| Compound | Space group | Method | Long-wavelength refractive index | ε∞ | n at 589 nm | Δn (long-wavelength limit) | Δn at 589 nm | Abbe value |
|---|---|---|---|---|---|---|---|---|
| C8H10Br2 | C2/c | r²SCAN+rVV10 shifted to the HSE06 gap | 1.78 | 3.18 | 1.82 | 0.194 | 0.220 | 34 |
| Ce1 Er2 Na3 S6 | C2/m | r²SCAN shifted to the HSE06 gap | 2.05 | 4.22 | 2.11 | 0.098 | 0.112 | 26 |
| Ca1 F8 Mg2 V1 | Cmmm | r²SCAN+U shifted to the HSE06 gap | 1.44 | 2.07 | 1.45 | 0.031 | 0.033 | 90 |
| Ba3Al2UO8 | P-3m1 | r²SCAN+U shifted to the HSE06 gap | 1.86 | 3.46 | 1.89 | 0.048 | 0.049 | 37 |